First-principles data

When a sheet of InGaS2 is calculated with PBE0@PBE, the theoretical band gap is 3.44 eV.

We ran PBE on cubic perovskite CaMoO₃ (space group Pm3̄m) (at 12 GPa) and found that its lowest q = 0 optical phonon frequency ν_opt (minus sign if imaginary) is 29.97 1/cm.